Q: What does TASK on r²SCAN+rVV10 geometries give for a wurtzite Al0.67Sc0.33N(0001) thin-film capacitor with its top and bottom Mo(110) electrodes shorted together (8 cation planes thick, ordered alloy with zigzag chains of the rarer cation, bcc Mo strained to fit the film, abrupt single-domain model, with Sc in place of all the outermost cations at its top interface, polarized away from the top interface) (remark: the same calculation in HSE06 missed its lab check; carriers spilled into the film in r2SCAN+rVV10, so barriers and fields reflect a pinned band edge, not the interface)?
A: The electron SBH at the interface on the tail side of the polarization vector is -0.40 eV, the φ_Bn at the interface where P points from the film into the electrode is 1.95 eV, the hole Schottky barrier height with polarization pointing away from the interface is 4.52 eV and the hole SBH at the interface on the head side of the polarization vector is 2.17 eV.

Task: estimate the PBEsol with a finer k-mesh on r²SCAN+rVV10 geometries result for a polar o-phase (Pca21) Hf0.5Zr0.5O2 (111) layer between two grounded Pt (111) contacts (6 cation planes thick, ordered alloy, fcc Pt strained to fit the film, abrupt single-domain model, polarization counted from cubic fluorite, with 1/2 O removed and 1/2 N added for each outermost cation at its top interface, polarized away from the top interface) (remark: the same calculation in HSE06 missed its lab check).
Answer: electron SBH at the interface on the tail side of the polarization vector 1.80 eV, φ_Bn at the interface where P points from the film into the electrode 2.03 eV, hole Schottky barrier height with polarization pointing away from the interface 2.23 eV and hole SBH at the interface on the head side of the polarization vector 2.00 eV

Task: estimate the HSE06 band edges on the r²SCAN+rVV10 line-up result for a shorted capacitor of tetragonal (P4mm) PbZr0.5Ti0.5O3 (001) between Pd(001) electrodes (16 cation planes thick, ending in (Zr,Ti)O2 below and PbO above, ordered alloy, fcc Pd strained to fit the film, single domain, polarized away from the top interface) (remark: this method missed its lab check; an interface reacted).
Answer: electron SBH at the interface on the tail side of the polarization vector 2.01 eV, φ_Bn at the interface where P points from the film into the electrode 0.83 eV, hole Schottky barrier height with polarization pointing away from the interface 1.53 eV and hole SBH at the interface on the head side of the polarization vector 2.71 eV

Task: estimate the TASK on r²SCAN+rVV10 geometries result for a shorted capacitor of monoclinic (P21/c) ZrO2 (001) between Ta-ended TaN(111) electrodes (8 cation planes thick, clamped to the polar phase's lattice, twofold axis a along the polar phase's long axis, rock-salt TaN strained to fit the film, abrupt single-domain model) (remark: the same calculation in HSE06 missed its lab check).
Answer: electron barrier height averaged over both interfaces 0.60 eV and Φ_Bp (mean of top and bottom interfaces) 4.37 eV

Q: What does PBEsol on r²SCAN+rVV10 geometries give for a shorted capacitor of polar (Pca21) Hf0.5Zr0.5O2 (001) between Ta-ended TaN(111) electrodes (8 cation planes thick, ordered alloy, rock-salt TaN strained to fit the film, abrupt single-domain model, polarization counted from cubic fluorite, with 1/2 O added for each outermost cation at its top interface, polarized away from the top interface) (remark: the same calculation in HSE06 missed its lab check; an electrode reconstructed)?
A: The electron SBH at the interface on the tail side of the polarization vector is 0.55 eV, the φ_Bn at the interface where P points from the film into the electrode is 1.54 eV, the hole Schottky barrier height with polarization pointing away from the interface is 3.51 eV and the hole SBH at the interface on the head side of the polarization vector is 2.53 eV.